Calculated properties

4H-SiC, Sn replacing C (Sn_C), 4H polytype, hexagonal C site, charge state +1, 1 unpaired electron, free-carrier scattering neglected, defect concentration 1×10²⁰ cm⁻³, T = 300 K, RTA by HSE06 (partly with r2SCAN force constants) + T-matrix and Boltzmann transport (remark: the same calculation in r2SCAN missed its lab check on dopants that give free carriers; the defect's scattering is probably a little low; leaves out scattering by the defect's spin or reorientation; rough, as its electronic state depends on the k-points) → upper cutoff frequency for 50% of the cumulative phonon thermal conductivity 2.4 THz, phonon mean free path at 50% cumulative thermal conductivity 630 nm